MnFe2Pt in R-3m (on the lattice of MnFe2Ni) was studied in hybrid DFT (HSE06), where its net spin moment equals 2.54 Bohr magnetons per atom. Within DFT (r2SCAN), Cd4SSe2Te in P-4m2 is found to have a calculated band gap of 0.93 eV. Within r2SCAN+D4, Bi2SeO6 in No. 68 (remark: without LO-TO splitting) is found to have an ω_max(Γ) of 864 cm⁻¹. Zr3PbO8 (zirconium lead oxide) in No. 215 was studied in DFT-PBEsol, where its electron band mass equals 1.01 m_0. Within HSEsol, K2NiCl4 (potassium nickel chloride) in No. 123 (on the lattice of K2PtCl4) is found to have a calculated smallest direct gap of 3.390 eV. Within DFT (r2SCAN), TiNbCN in No. 119 is found to have a ΔEf of -1.24 eV/atom. Within MACE-MPA-0 (machine-learned potential), the La-Zn-Ga-Al compound LaZn2GaAl in No. 44 is found to have an average volume per atom of 20.1 Å³ per atom. Within hybrid DFT (HSE06), Cu2CdGeTeSSe2 in No. 8 is found to have a ΔEf of -0.43 eV/atom. WTi3N4 (tungsten titanium nitride) in No. 156 was studied in PET-OMat-S (machine-learned potential) (remark: without LO-TO splitting), where its ω_max(Γ) equals 666 cm⁻¹. K3ScBr6 (potassium scandium bromide) in No. 12 was studied in DFT (r2SCAN) (remark: doubtful), where its directional harmonic mean hole mass ⟨1/mh*⟩⁻¹ equals 5.205 m_0. Within r2SCAN+D3(BJ), ordered ScIn0.5Ga0.5S3 in No. 6 is found to have a maximum zone-centre vibrational frequency of the computational cell of 398.7 cm⁻¹ and a mixing enthalpy with respect to P21/m ScInS3 and P21/m ScGaS3 of 9.132 meV atom⁻¹. Within DFT-PBEsol, RuPtO4 (ruthenium platinum oxide) in No. 65 (at 4 GPa) (remark: without LO-TO splitting) is found to have an ω_max(Γ) of 746 cm⁻¹.